Calculated properties

With DFT-PBEsol, we obtain for the neutral point defect V_Mo (site 2 of 2) in Mo2Ta2CN3 (P3m1, #156) (32-atom cell) a DOS near EF (about ±0.4 eV) of 0.383 states/eV per atom.
With DFT-PBE, we obtain for Zn substituting for Co in C15 TaCo2 (Fd-3m) (1 in 16) a DOS near EF (about ±0.4 eV) of 1.394 states/eV per atom, a spin polarization around the Fermi energy of -4.62 % and a maximum atom-resolved spin moment of 0.158 μ_B.
With DFT (LDA), we obtain for the point defect Nb_Ta in WTaCN (Pmm2, #25) (25% Nb) a DOS near EF (about ±0.4 eV) of 0.111 states/eV per atom.
With DFT-PBEsol, we obtain for MoCrCN (P-6m2, #187) a DOS near EF (about ±0.4 eV) of 0.398 states/eV per atom.
With DFT-PBEsol, we obtain for the neutral point defect V_Al in AlFe2Mo (I4/mmm, #139) (32-atom cell) a DOS near EF (about ±0.4 eV) of 0.681 states/eV per atom, a net spin magnetisation per cell of 0.001 μ_B and a maximum atom-resolved spin moment of 0.891 μ_B.
With DFT-PBEsol, we obtain for a neutral Co vacancy (next to 8 Al, 1 Co and 1 Rh) in RhPtCo3Al10 (Pm) (30-atom cell) a DOS near EF (about ±0.4 eV) of 0.429 states/eV per atom.
Calculations on Al4CuNi (P3m1, #156) with DFT-PBEsol yield a DOS near EF (about ±0.4 eV) of 0.378 states/eV per atom.
Calculations on a neutral Ga vacancy in Ga (Cmce) (32-atom cell) with DFT-PBE yield a DOS near EF (about ±0.4 eV) of 0.316 states/eV per atom.
With DFT-PBEsol, we obtain for ReMoS2Te2 (Imm2, #44) a DOS near EF (about ±0.4 eV) of 0.387 states/eV per atom.
Calculations on MgHg2N2 (P-3m1) with MS2 yield a DOS near EF (about ±0.4 eV) of 0.333 states/eV per atom.
Calculations on the point defect Co_Fe (site 2 of 3) in FeNi (C2, #5) (5.56% Co) with DFT-PBEsol yield a DOS near EF (about ±0.4 eV) of 1.002 states/eV per atom, a spin polarization around the Fermi energy of -44.76 %, a net spin magnetisation per cell of 57.33 μ_B and a maximum atom-resolved spin moment of 2.616 μ_B.
Calculations on the point defect N_C (next to 6 Ta) in Al2Ta3TiC2 (P3m1, #156) (1 in 8) with DFT-r2SCAN yield a DOS near EF (about ±0.4 eV) of 0.333 states/eV per atom.
With DFT-PBE, we obtain for Mo2WNbS8 (P1, #1) (remark: doubtful) a DOS near EF (about ±0.4 eV) of 0.242 states/eV per atom.
Calculations on a neutral Li interstitial in HfNbS4 (P-3m1) (24-atom cell) with PBE+D3(BJ) yield a DOS near EF (about ±0.4 eV) of 0.373 states/eV per atom.
With DFT-PBEsol, we obtain for CoFeMn (P3m1, #156) a DOS near EF (about ±0.4 eV) of 1.495 states/eV per atom, a spin polarization around the Fermi energy of -2.46 % and a maximum atom-resolved spin moment of 0.618 μ_B.
With DFT-PBEsol, we obtain for a neutral Pt vacancy in Pt (Fm-3m) (27-atom cell) a DOS near EF (about ±0.4 eV) of 1.381 states/eV per atom.
Calculations on a neutral C interstitial in Fe2VN3 (P3m1) (24-atom cell) with DFT-PBEsol (remark: doubtful) yield a DOS near EF (about ±0.4 eV) of 0.594 states/eV per atom.
Calculations on V substituting for Cr in Mo3CrN4 (P-3m1) (1 in 4) with DFT-PBE yield a DOS near EF (about ±0.4 eV) of 0.490 states/eV per atom and a spin polarization around the Fermi energy of 1.64 %.
Calculations on the point defect Ge_P (next to 1 Al, 2 B and 1 P) in AlBP2 (C2/m, #12) (1 in 24) with rVV10 yield a DOS near EF (about ±0.4 eV) of 0.081 states/eV per atom.
With DFT-r2SCAN, we obtain for S substituting for As in SrCu4As2 (R-3m) (7.14% S) a DOS near EF (about ±0.4 eV) of 0.201 states/eV per atom.
With WC, we obtain for the point defect I_Se in pyrite-type PdSe2 (1 in 16) a DOS near EF (about ±0.4 eV) of 0.581 states/eV per atom.
With DFT-r2SCAN, we obtain for In (I4/mmm) a DOS near EF (about ±0.4 eV) of 0.448 states/eV per atom.
With DFT (LDA), we obtain for the neutral point defect Va_S (site 3 of 3) in VWS3Se (P3m1, #156) (24-atom cell) a DOS near EF (about ±0.4 eV) of 0.292 states/eV per atom.
Calculations on YB6 (Pm-3m, #221) with PBEsol+U yield a DOS near EF (about ±0.4 eV) of 0.120 states/eV per atom.
With rSCAN, we obtain for NbTi2N3 (Pmmm, #47) a DOS near EF (about ±0.4 eV) of 0.418 states/eV per atom.
Calculations on PbAu4SiP4 (Amm2, #38) with DFT-PBE yield a DOS near EF (about ±0.4 eV) of 0.321 states/eV per atom.
With DFT-r2SCAN, we obtain for the neutral point defect V_Zr in ordered Zr0.4Ti0.6N (R-3m, #166) (40-atom cell) a DOS near EF (about ±0.4 eV) of 0.341 states/eV per atom.
Calculations on the point defect Zr_Hf (next to 2 C and 4 N) in Hf4CN3 (Cmmm, #65) (25% Zr) with WC yield a DOS near EF (about ±0.4 eV) of 0.263 states/eV per atom.
Calculations on the point defect W_Mo (site 2 of 2) in VMo3S8 (Imm2, #44) (1 in 6) with PBE+D3(BJ) yield a DOS near EF (about ±0.4 eV) of 0.239 states/eV per atom.
With DFT (LDA), we obtain for CuPt-ordered GaAs0.5Sb0.5 (remark: doubtful) a DOS near EF (about ±0.4 eV) of 0.047 states/eV per atom.
With LAK, we obtain for PtNiPd6Ge4Si4 (Cm, #8) a DOS near EF (about ±0.4 eV) of 0.249 states/eV per atom.
Calculations on the point defect Ag_Au (next to 2 Cu and 6 Sn) in Sn3CuAu2 (P-3m1, #164) (8.33% Ag) with DFT-PBEsol yield a DOS near EF (about ±0.4 eV) of 0.328 states/eV per atom.